{"formula": "Nb₂Ni₄O₉", "sg": "Pbcn, orthorhombic", "xc": "r2SCAN+U", "root-mean-square displacement of Ni along one axis at 0 K [Å]": 0.039, "root-mean-square displacement of Nb along one axis at 0 K [Å]": 0.032, "root-mean-square displacement of O along one axis at 0 K [Å]": 0.054}
{"formula": "Se₃TeW₂", "sg": "P3m1, trigonal", "xc": "r2SCAN+rVV10", "remark": "without LO-TO splitting", "highest-frequency Γ mode without LO–TO splitting [cm⁻¹]": 303}
{"formula": "B₂BaO₇Sb₂", "sg": "R32, rhombohedral", "case": "free holes", "xc": "r2SCAN + SOC", "thermopower S with 1e+18 carriers/cm³ at 300 K [μV K⁻¹]": 520, "thermopower S with 1e+19 carriers/cm³ at 300 K [μV K⁻¹]": 324, "thermopower S with 1e+20 carriers/cm³ at 300 K [μV K⁻¹]": 145, "thermopower S with 1e+21 carriers/cm³ at 300 K [μV K⁻¹]": 35}
{"formula": "Nb2C", "sg": "P-3m1", "xc": "r²SCAN", "slope of ω(P) for the highest-energy phonon [cm-1/GPa]": 3.1, "mode Grüneisen parameter γ of the highest optical phonon": 1.19, "lowest mode Grüneisen parameter γi, excluding modes below 50 cm-1": 1.19, "B [GPa]": 233}
{"formula": "Pb2ZrTiO6", "sg": "Cm", "case": "holes", "xc": "HSE06 + SOC", "(PF/τ)_max (300 K, abs(S) ≥ 100 μV/K) [×10¹⁰ W/(m K² s)]": 3.6, "(PF/τ)_max (600 K, abs(S) ≥ 100 μV/K) [×10¹⁰ W/(m K² s)]": 31}
{"formula": "BaCuLaSe₃", "sg": "Pnma, orthorhombic", "xc": "r2SCAN+rVV10 and r2SCAN", "strongest IR peak position [cm⁻¹]": 143, "IR intensity of the most intense mode [km/mol]": 286, "total infrared absorption intensity [km/mol]": 1208, "highest polar longitudinal optical phonon frequency [cm⁻¹]": 216}
{"formula": "O₃RbReS", "sg": "P2₁/c, monoclinic", "xc": "r²SCAN", "remark": "has imaginary modes; without LO-TO splitting", "highest-frequency Γ mode without LO–TO splitting [cm⁻¹]": 979}
{"formula": "Ti3AlC2", "sg": "P63/mmc", "case": "holes", "xc": "r2SCAN + SOC", "remark": "The undoped crystal's own electrons and holes change the coefficient by 10 μV/K or more up to 10²¹ per cm³ at 300 K, up to 10²¹ at 600 K and up to 10²¹ at 900 K, and the second set's often at heavier doping and lower temperature too. Those values hang on the overlap, and on giving electrons and holes the same relaxation time. r2SCAN can close a real gap. HSE06 gives these bands no gap", "thermopower S with 1e+18 carriers/cm³ at 900 K [μV K⁻¹]": 22, "thermopower S with 1e+19 carriers/cm³ at 900 K [μV K⁻¹]": 22, "thermopower S with 1e+20 carriers/cm³ at 900 K [μV K⁻¹]": 22, "thermopower S with 1e+21 carriers/cm³ at 900 K [μV K⁻¹]": 24}
{"formula": "CoO₄V", "sg": "C2/m, monoclinic", "case": "600 K", "xc": "r2SCAN+U", "κ_lat [W/m-K]": 9.9, "isotopically pure κph [W/m-K]": 9.9, "lattice thermal conductivity at a grain size of 100 nm [W/m-K]": 7.0, "lattice thermal diffusivity αL [mm²/s]": 2.9, "volumetric heat capacity at constant volume [MJ/(m³ K)]": 3.48, "anharmonic phonon linewidth as a percentage of phonon frequency (weighted by heat capacity)": 2.3}
{"formula": "BiRhTeO6", "sg": "P-31c", "xc": "r²SCAN", "volume [Å³ per atom]": 13.1}
{"formula": "AlAuTe", "sg": "C2/m, monoclinic", "case": "free holes", "xc": "HSE06 + SOC", "largest ratio of power factor to scattering time at 300 K [×10¹⁰ W/(m K² s)]": 3.5, "largest ratio of power factor to scattering time at 600 K [×10¹⁰ W/(m K² s)]": 12, "largest ratio of power factor to scattering time at 900 K [×10¹⁰ W/(m K² s)]": 22}
{"formula": "S₄Sc₂Zn thiospinel", "case": "free holes", "xc": "r2SCAN + SOC", "remark": "The undoped crystal's own electrons and holes change the coefficient by 10 μV/K or more up to 10¹⁸ per cm³ at 900 K, and the second set's often at heavier doping and lower temperature too. Those values hang on the gap, and on giving electrons and holes the same relaxation time. r2SCAN usually makes a gap too narrow. HSE06 gives these bands a gap of 1.53 eV", "(PF/τ)_max (300 K, abs(S) ≥ 100 μV/K) [×10¹⁰ W/(m K² s)]": 11}
{"formula": "F₈MoV₂", "sg": "C2/m, monoclinic", "case": "600 K", "xc": "r2SCAN+U", "frequency at which the normalised accumulated lattice thermal conductivity reaches 50% [cm⁻¹]": 61, "frequency at which the normalised accumulated lattice thermal conductivity reaches 90% [cm⁻¹]": 235}
{"formula": "Ca₄NPSe", "sg": "Cmcm, orthorhombic", "xc": "HSE06 + SOC", "S_undoped(900 K) [μV K⁻¹]": -210}
{"formula": "Hg₂(H₄TeO₆)(H₆TeO₆)·2H₂O", "sg": "P-1, triclinic", "case": "free holes", "xc": "r2SCAN + SOC", "thermopower S with 1e+18 carriers/cm³ at 900 K [μV K⁻¹]": 746, "thermopower S with 1e+19 carriers/cm³ at 900 K [μV K⁻¹]": 548, "thermopower S with 1e+20 carriers/cm³ at 900 K [μV K⁻¹]": 349, "thermopower S with 1e+21 carriers/cm³ at 900 K [μV K⁻¹]": 148}
{"formula": "As₂Ge₃Se₆", "sg": "R-3m, rhombohedral", "xc": "r2SCAN + SOC", "remark": "The undoped crystal's own electrons and holes change the coefficient by 10 μV/K or more up to 10¹⁹ per cm³ at 600 K and up to 10²⁰ at 900 K, and the second set's often at heavier doping and lower temperature too. Those values hang on the gap, and on giving electrons and holes the same relaxation time. r2SCAN usually makes a gap too narrow. HSE06 gives these bands a gap of 0.54 eV", "intrinsic carrier conc. (T = 300 K) [per cm³]": 3.8e+16, "intrinsic carrier conc. (T = 600 K) [per cm³]": 3.1e+18, "intrinsic carrier conc. (T = 900 K) [per cm³]": 1.8e+19}